DFT results

Formula, Symmetry, System, Method, Remark, "σ_p (direct multiphonon, 300 K, q = -1) [cm²]", "σ_p (direct multiphonon, 150 K, q = -1) [cm²]", "σ_p (direct multiphonon, 450 K, q = -1) [cm²]", "C_p (300 K, direct multiphonon capture, defect charge q = -1 before capture) [cm³/s]", Activation energy of the hole capture cross section near 300 K for charge state -1 [eV]
beta-Ga2O3, "C2/m, no. 12", "Sr_Ga, on Ga bonded to 6 O at 2.00 Å on average, magnetization 1 μB per cell at charge 0 and 0 μB per cell at charge -1", HSE06 + one-dimensional multiphonon theory, "the same atoms are lower as another defect; the carrier changes its orbital on the way; the host also self-traps holes; from an extrapolated curve; near or past the s-wave limit, so it only shows fast capture; such values missed their lab check badly, and real capture can be far faster", 1.2e-13, 2.7e-13, 7.1e-14, 7.3e-07, -0.03